{"compound": "NiSb4Te7", "space_group": "P-3m1", "system": "8 GPa", "method": "r²SCAN+rVV10", "volumetric change [%]": -13.45}
{"compound": "Mn2Fe3Co5 intermetallic", "space_group": "P4/mmm", "system": "6 GPa", "method": "PBEsol", "volumetric change [%]": -2.484}
{"compound": "Zr4Ir2Co intermetallic", "space_group": "R-3m", "system": "16 GPa", "method": "r2SCAN", "volumetric change [%]": -8.267}
{"compound": "C14H24N2NiO15P4", "space_group": "C2/c", "system": "at 1 GPa", "method": "rVV10", "volumetric change [%]": -4.043}
{"compound": "Al4InAs4Sb", "space_group": "I-4m2", "system": "4 GPa", "method": "r2SCAN", "volumetric change [%]": -5.140}
{"compound": "Ni2MnGa intermetallic", "space_group": "I4/mmm", "system": "5 GPa", "method": "PBEsol", "volumetric change [%]": -2.541}
{"compound": "Mo3Se4Te2", "space_group": "P3m1", "system": "4 GPa", "method": "HSE06+D3", "volumetric change [%]": -7.755}
{"compound": "VRh intermetallic", "space_group": "P4/mmm", "system": "6 GPa", "method": "r2SCAN", "volumetric change [%]": -2.239}
{"compound": "Pt3SnS4Se4", "space_group": "P3m1", "system": "1 GPa", "method": "r²SCAN+D3(BJ)", "volumetric change [%]": -3.355}
{"compound": "La2OSeF2", "space_group": "R-3m", "system": "at 16 GPa", "method": "r2SCAN", "volumetric change [%]": -11.68}
{"compound": "Sc4ZrFe5", "space_group": "P4/mmm", "system": "at 4 GPa", "method": "r2SCAN", "remark": "doubtful: the run may have ended in a false, metastable or unconverged electronic or spin state", "volumetric change [%]": -8.724}
{"compound": "Ni3Pt3GeSi2", "space_group": "I-4m2", "system": "8 GPa", "method": "r2SCAN", "volumetric change [%]": -3.684}
{"compound": "C22H14 (pentacene)", "space_group": "P-1", "system": "2 GPa", "method": "HSE06+D3", "volumetric change [%]": -10.82}
{"compound": "Ge7Si6C3", "space_group": "R3m", "system": "3 GPa", "method": "r2SCAN", "volumetric change [%]": -2.914}
{"compound": "Hf4ZrSe8Te2", "space_group": "P3m1", "system": "at 8 GPa", "method": "r²SCAN+rVV10", "volumetric change [%]": -14.30}
{"compound": "HfV8Mo2W intermetallic", "space_group": "P3m1", "system": "2.5 GPa", "method": "r2SCAN", "volumetric change [%]": -1.145}